Simulation summary

bare wurtzite ZnO(10-10), ordered monolayer of the phosphonic acid C11H25O3P (R-PO(OH)2 → RPO3H* + H*, R = undecyl, H* on a surface anion), 2.39 molecules per nm², 2 per cell
functional: optB88-vdW on rev-vdW-DF2 geometries
remark: this kind of calculation missed its lab check; such changes were mostly too negative; protons moved, so the layer isn't quite the equation's product
work function change upon coating (vacuum level shift, no band bending): -0.14 eV

BBr$_2$ adsorbate on Mo(111)
functional: optB88-vdW//rev-vdW-DF2
remark: the same calculation in rev-vdW-DF2 missed its lab check; some starts fell apart, so it may be short-lived
formation energy (gas-phase references: HBr, BH$_3$, H$_2$): -3.49 eV

(Mg, Ta) co-doped monoclinic HfO$_2$ (P21/c) with 3.12% Mg and 6.25% Ta on the cation sites, zero stress, one Hf$_{29}$Ta$_2$MgO$_{64}$ special quasirandom structure (SQS)
functional: r2SCAN meta-GGA
remark: not checked against measurements
tr(ε$_∞$)/3: 4.58

In-Ga-O in the amorphous phase (In:Ga at. ratio 1:1), O atom (bonded to 2 In and 1 Ga; 3.97 Å from the defect) at interstitial H (charge -1; as a hydroxyl; nearest metals Ga at 2.3 Å, Ga at 2.5 Å, In at 2.6 Å, Ga at 2.6 Å and In at 2.9 Å)
functional: r2SCAN meta-GGA
remark: such values missed their lab check; a learned potential made the glass; metals trap two of the electrons, and in HSE06 such forms are almost never as stable as charge +1; includes a lasting rearrangement of the glass
¹⁷O NMR quadrupolar coupling parameter C_Q: 7.08 MHz
EFG asymmetry parameter η: 0.27

zinc-blende Si$_{0.5}$Ge$_{0.5}$, Se$_{\mathrm{Si}}$, an ordered alloy, charge +1, spin 1/2, about Td symmetry, nucleus: Ge with 4 Si at 2.40 Å, 3.93 Å from the atom with the most spin, mean of 12 alike
functional: HSE06 hybrid DFT
remark: the isotropic part lacks core polarization
principal HFCC A(⁷³Ge), smallest in magnitude: -1.93 MHz
intermediate-magnitude principal value of the ⁷³Ge hyperfine tensor: -2.00 MHz
germanium-73 hyperfine interaction along the principal axis of strongest coupling: -2.30 MHz

Al$_2$Te$_3$ bilayer of the α-In$_2$Se$_3$ type, fourfold side down over fourfold side up, going from AcBbA BcCaB to AcBbA CaAbC stacking by sliding, stacking notation starts at the bottom, capitals mark anions
functional: DFT-LDA
remark: not checked against measurements; the LDA lacks long-range dispersion
layer-layer binding energy: 9.29 meV Å⁻²

clean (0001) facet of hexagonal La$_2$O$_3$, band of the antisymmetric N-C stretch of CH3 bonded to N (mixed with the rock of CH3 bonded to N; one mode per cell) at the reacting site after the step SiMe3(NMe2) → SiMe3* + NMe2*, simulation cell of 1.2 nm²
functional: DFT (PBEsol)
remark: such values missed their lab check in r2SCAN+rVV10; the product may have lower forms
ω$_{harm}$: 1165 cm-1

H$_3$O⁺-assisted aqueous hydrolysis of the Ti-O bond in the Ti silicate cluster Ti(OH)$_3$-OSi(OH)$_3$, 3 additional explicit water molecules, 1 M etchant, hydrolysis
functional: r2SCAN-D4/SMD//B3LYP-D4
remark: this method missed its lab check; includes the metal's uptake of water; the metal may hold too few waters; forms with a further bridge, which can be much lower, were left out
reactant-complex free energy at 25 °C, referenced to the free reactants: 2.9 kJ mol⁻¹
ΔG(separated reactants → TS) at 25 °C for Ti–O rupture: 31.6 kJ mol⁻¹
ΔG of the product complex vs. separated reactants (25 °C): 20.6 kJ mol⁻¹

rutile germanium(IV) oxide (P4$_2$/mnm, #136), Cd$_{\mathrm{Ge}}$, charge -1, spin 1/2, about D2h symmetry, nucleus: O with 3 Ge at 1.87 to 1.90 Å, 4.46 Å from the atom with the most spin, mean of 8 alike
functional: DD-PBE0 on HSE06 geometries
a$_{iso}$(¹⁷O): -1.55 MHz
¹⁷O dipolar hyperfine coupling T (A∥ = a$_{iso}$ + 2T): -2.20 MHz
oxygen-17 quadrupole coupling constant (QCC): 7.97 MHz
Voronoi spin population of the atom: 0.011 electrons

bare W(110) surface, surface W atom (bonded to H and 10 W; level with the adsorbate-free surface's top heavy atom; one of 2 alike) beside the adsorbed product of the step SiH3(NiPr2) → SiH3* + NiPr2*, surface coverage 0.88 nm⁻²
functional: PBEsol ΔSCF on r2SCAN+rVV10 geometries
remark: its lab check passed, but had no case like this; the product may have lower forms
W 4f7/2 binding energy (referenced to the Fermi level, calibrated to one measured line): 31.08 eV
W 4f7/2 binding energy shift relative to the substrate peak: -0.31 eV

Ir(acac)3 adsorbed on Si-precovered Ir(211) (2.2 Si/nm²), 1.82 nm² cell, acac: acetylacetonate
functional: rev-vdW-DF2
shortest C-Ir distance (adsorbate C, surface Ir): 2.15 Å
shortest O-Ir distance (adsorbate O, surface Ir): 2.12 Å
shortest C-Si distance (adsorbate C, surface Si): 2.41 Å
shortest O-Si distance (adsorbate O, surface Si): 1.78 Å
maximum C-C bond length within the adsorbate: 1.50 Å
maximum Ir-O bond length within the adsorbate: 2.09 Å

NbOI$_2$-type HfOI$_2$ monolayer, relaxed from a polar start
functional: r2SCAN+rVV10
remark: this method missed its lab check; it has no polar well
polar displacement of the metals along the metal-oxygen chain axis: 0.000 Å

oxygen interstitial near the heterointerface of an amorphous Al$_2$O$_3$ film on amorphous In$_3$GaZn$_2$O$_8$, 2.5 Å into the amorphous In3GaZn2O8 from interface 2, bonded to 1 Ga + 2 In + 1 Zn at charge +1, bonded to 3 In + 1 Zn at charge -2
functional: HSE06 hybrid DFT
remark: one site in one model; the defect moves or rebonds away from this site; not converged with the cell's size; this method missed its lab check
effective correlation energy U (negative for negative-U behavior), charge state 0: 1.73 eV

antipolar orthorhombic Pbca Hf$_{0.5}$Zr$_{0.5}$O$_2$ with cation fractions of 3.12% scandium and 3.12% phosphorus, zero stress, one Hf$_{15}$Zr$_{15}$ScPO$_{64}$ special quasirandom structure (SQS)
functional: r2SCAN+rVV10
effective CN of P: 4.0
average first-shell bond length of P: 1.561 Å
effective CN of O: 3.2
average first-shell bond length of O: 2.097 Å

amorphous Ga2O3, O atom (bonded to 3 Ga; 2.50 Å from the defect) at an O vacancy (charge 0; the missing O was bonded to 3 Ga; nearest metals Ga at 1.4 Å, Ga at 1.5 Å, Ga at 2.3 Å, Ga at 3.3 Å and Ga at 3.3 Å)
functional: HSE06 on r2SCAN geometries
remark: such values missed their lab check; a learned potential made the glass
¹⁷O NMR quadrupolar coupling parameter C_Q: -4.68 MHz

(0001)-oriented α-Al$_2$O$_3$ with a hydroxylated surface, 15.3 bridge-bonded OH per nm², reaction Co(CO)3(NO) → Co(CO)2(NO)* + CO (neutral ligand's displacement), surface supercell of 1.37 nm²
functional: ωB97M-V//r2SCAN+rVV10
remark: not checked against measurements; its electronic state is in doubt
adsorption energy before reaction (negative if bound): -0.52 eV
reaction energy ΔE, separated reactants → separated products: 0.16 eV
reaction energy at the most stable site found, from separated reactants to separated products: 0.05 eV
ΔE$_{rxn}$ from the separated reactants to the adsorbed products, prior to desorption: -0.07 eV
desorption energy of the volatile product: 0.23 eV

Zn-Ti co-doped wurtzite AlN with 8.33% Zn and 8.33% Ti on the cation sites, (0001) epitaxial film, biaxial strain of -2%, alloy modelled by one Al$_{40}$Zn$_4$Ti$_4$N$_{48}$ SQS, spatially uniform P reversal passing through hexagonal BN-like layers
functional: HSE06 on r2SCAN+rVV10 geometries
calculated bandgap (at the transition state): 2.4 eV

zinc-blende GaAs (F-43m), O on As's site, net spin 0 μB at charge +1 and 1 μB at charge 0
functional: HISS
remark: one charge is never the lowest (negative U)
total mass-weighted distortion ΔQ (+1/0): 4.43 amu^½ Å
maximum ionic displacement between the +1 and 0 charge states: 0.49 Å

monoclinic hafnium(IV) oxide (P2$_1$/c, #14), Vac$_{\mathrm{O}}$–Ba$_{\mathrm{Hf}}$ complex, charge +1, spin 1/2, on the O site with 3 Hf at a mean 2.08 Å, about C1 symmetry, nucleus: Hf with 7 O at 2.01 to 2.27 Å, 4.07 Å from the atom with the most spin
functional: HSE06 hybrid DFT
remark: this charge is never the stable one; the isotropic part lacks core polarization
¹⁷⁷Hf HFC principal value A$_{ii}$ (lowest in magnitude): 2.90 MHz
¹⁷⁷Hf HFC principal value A$_{ii}$ (second largest in magnitude): 3.08 MHz
¹⁷⁷Hf principal hyperfine coupling constant (largest in magnitude): 6.31 MHz

amorphous InGaZnO_x (In/Ga/Zn molar ratio 1/2/1), O atom (bonded to 2 Ga and 1 Zn at 1.82 to 2.00 Å), pristine, quenched model 6
functional: r2SCAN with semicore states
remark: such values missed their lab check; a learned potential made the glass
¹⁷O NMR quadrupolar coupling parameter C_Q: 4.95 MHz

cubic Nb (columbium) (Im$\bar{3}$m, #229), cleavage fracture on (211) planes, cleaved between atomic layers spaced 1.35 Å apart
functional: r2SCAN meta-GGA
remark: r2SCAN probably overstates the clean faces' magnetism
rigid decohesion energy at an opening of 0.15 Å: 0.077 J m⁻²
rigid decohesion energy at an opening of 0.3 Å: 0.292 J m⁻²
rigid decohesion energy at an opening of 0.45 Å: 0.607 J m⁻²
rigid decohesion energy at an opening of 0.6 Å: 0.986 J m⁻²
rigid decohesion energy at an opening of 0.8 Å: 1.534 J m⁻²
rigid decohesion energy at an opening of 1.05 Å: 2.210 J m⁻²

amorphous InGaZnO$_4$ with a surface OH density of 6.9 nm⁻², N atom (in C7H12NOZr; bonded to 2 C and Zr, and to Ga of the surface) of the adsorbed product of the step O-Zr(C5H5)(NMe2)2* + H2O → O-Zr(C5H5)(NMe2)(OH)* + HNMe2 (earlier: ZrCp(NMe2)3 binds at O-H and loses NMe2 as HNMe2), surface coverage 0.86 nm⁻²
functional: r2SCAN ΔSCF on r2SCAN+rVV10 geometries
remark: not checked against measurements; one small patch, and a learned potential made the glass; the surface is metastable, as it has a lower form; the product may have lower forms
ΔE$_B$(N 1s) referenced to the mean of 3 N atoms bonded to 2 C and Zr in gas-phase CpZr(NMe2)3: 0.55 eV
initial-state part of the N 1s shift (relative to N bonded to 2 C and Zr in gaseous ZrCp(NMe2)3, a mean over 3 such atoms): 1.37 eV
final-state (screening) part of the N 1s shift (relative to N bonded to 2 C and Zr in gaseous ZrCp(NMe2)3, a mean over 3 such atoms): -0.82 eV

tellurobismuthite (dibismuth tritelluride), Ni$_{\mathrm{i}}$
functional: DD-RSH-CAM
remark: this charge state isn't settled
shortest Ni–Te separation, defect charge +2: 2.62 Å

a C dangling bond (backed by three Si, a C adatom over a second-layer C) near the interface of SiO2 on the polar faces of 4H-SiC (model 2), 0.5 Å into the amorphous SiO2 from interface 1, the Si face, (0001), of 4H-SiC against SiO2, total charge 0, reaction: C• + H2 → C-H + H
functional: LC-ωPBE
remark: one path at one site in one model; the released atom ends up bonded, not free; the same calculation in HSE06 missed its lab check
forward energy barrier: 0.34 eV
reverse activation energy: 3.32 eV
energy change of the reaction (products minus reactants): -2.98 eV

Ga-Zn-O in the amorphous phase (Ga:Zn at. ratio 1:5), O atom (bonded to 4 Zn; 3.22 Å from the defect) at an O vacancy (charge 0; the missing O was bonded to 4 Zn; nearest metals Zn at 1.3 Å, Zn at 1.7 Å, Zn at 1.8 Å, Zn at 2.9 Å and Zn at 3.5 Å)
functional: LAK on r2SCAN geometries
remark: such values missed their lab check; a learned potential made the glass
¹⁷O NMR quadrupolar coupling parameter C_Q: -1.64 MHz

H$_2$O$_2$(a) → 2 OH(a) over Pt(111)
functional: r2SCAN+rVV10//rev-vdW-DF2
remark: the same calculation in rev-vdW-DF2 missed its lab check
E$_a$ from the adsorbed reactant: 0.14 eV
transition-state level on the energy profile, with the gas-phase reactant as zero: -0.52 eV

elementary reaction TiCl$_4$* → TiCl$_3$* + Cl* on the Si-terminated (111) surface of C54-phase TiSi$_2$ at a preadsorbed H coverage of 17.6 nm⁻², A = 1.36 nm²
functional: r2SCAN+rVV10//rev-vdW-DF2
remark: the same calculation in rev-vdW-DF2 missed its lab check on clean surfaces' barriers; the layer has a lower arrangement that the search missed; the barrier may be too high, as the path starts above the reactants' lowest state; the surface itself rearranges; the search may have missed a lower arrangement of the layer; may include a further rebuilding of the surface; it binds differently on the clean surface
transition-state energy relative to that on the clean surface, both referenced to the gas phase: 0.82 eV

amorphous In-Ga-Zn oxide (In:Ga:Zn = 1:1:2), Zn atom (with a share of the trapped electrons; neighbours O at 1.93, 1.95 and 1.98 Å; nearest metal Ga at 2.47 Å; 1.49 Å from the defect) at an O vacancy (charge 0; the missing O was bonded to 2 Ga and 1 Zn; nearest metals Zn at 1.5 Å, Ga at 1.8 Å, Ga at 2.1 Å, Zn at 3.1 Å and Zn at 3.3 Å)
functional: r2SCAN meta-GGA
remark: a learned potential made the glass; includes a lasting rearrangement of the glass
increase in s-electron count within the atomic sphere relative to the same atom without the defect: 0.07

amorphous In-Ga-Zn oxide (In:Ga:Zn = 2:3:1), In atom (bonded to 6 O; 3.26 Å from the defect) at interstitial H (charge -1; as H on metal; nearest metals Ga at 1.9 Å, Ga at 2.0 Å, In at 2.0 Å, Zn at 2.6 Å and In at 3.3 Å)
functional: r2SCAN meta-GGA
remark: such values missed their lab check, which had only other elements; a learned potential made the glass; usually not the lowest form at this charge
nuclear quadrupole interaction constant C_Q(¹¹⁵In): -285 MHz
EFG asymmetry parameter η: 0.42

cubic GaP (gallium monophosphide) (F$\bar{4}$3m, #216), P-site O impurity at the Lomer edge dislocation with Ga core, Burgers vector 1/2⟨110⟩, line along ⟨110⟩, glide plane (001), core structure: 5/7 ring, one defect per 15.4 Å of line
functional: r2SCAN meta-GGA
remark: this method missed its lab check in Si; includes the potential of a charged line, which depends on the cell; the crystal between the cell's cores is strongly sheared
E$_b$ to the dislocation (E$_b$ > 0 attractive), E$_F$ − E$_{VBM}$ = 0.34 eV: 1.88 eV
E$_b$ to the dislocation (E$_b$ > 0 attractive), E$_F$ − E$_{VBM}$ = 1.14 eV: 1.79 eV

the reaction Al(CH3CH(CH2)CH3)I* → Al(CH3CH(CH2)CH3)* + I* on Al-terminated D023-ZrAl3(110)
functional: r2SCAN+rVV10//rev-vdW-DF2
remark: this method puts whole depositions too far uphill
reaction energy E$_{rxn}$, non-interacting separate adsorbates: -0.05 eV

bixbyite In2O3 (Ia-3), Mg on In's site next to Mo on In's site, charge +2, on the In site with 6 O at 2.18 Å and the In site with 6 O at 2.13 to 2.23 Å
functional: r2SCAN meta-GGA
remark: such values missed their lab check, which had only other elements
ΔE$_B$(In 3d) w.r.t. perfect bulk (initial-state approx., 1 atom, 2.9 Å from defect center): 0.74 eV
ΔE$_B$(In 3d) w.r.t. perfect bulk (initial-state approx., 1 atom, 3.6 Å from defect center): 0.83 eV
ΔE$_B$(In 3d) w.r.t. perfect bulk (initial-state approx., 1 atom, 4.0 Å from defect center): 0.88 eV
ΔE$_B$(In 3d) w.r.t. perfect bulk (initial-state approx., 1 atom, 4.3 Å from defect center): 0.34 eV
ΔE$_B$(In 3d) w.r.t. perfect bulk (initial-state approx., 1 atom, 4.4 Å from defect center): 0.35 eV
ΔE$_B$(In 3d) w.r.t. perfect bulk (initial-state approx., 1 atom, 4.9 Å from defect center): 0.27 eV